Simulation summary

## hexagonal Y₂SSe₂ (P6̄m2)
PET-OMat-S (machine-learned potential) results
frequency of the lowest Γ-point optical mode (negative values denote imaginary frequencies): 34.87 1/cm

## Al2AsSb (R3m), -0.75% biaxial strain in the (0001) plane
MACE-MPA-0 (machine-learned potential) results
frequency of the lowest Γ-point optical mode (negative values denote imaginary frequencies): 60.95 1/cm

## ZrSe2 (P21/c)
PET-OMat-S (machine-learned potential) results
frequency of the lowest Γ-point optical mode (negative values denote imaginary frequencies): 37.60 1/cm

## indium phosphide (InP), (001) in-plane biaxial strain of +2%
DFT-PBE results
frequency of the lowest Γ-point optical mode (negative values denote imaginary frequencies): 275.2 1/cm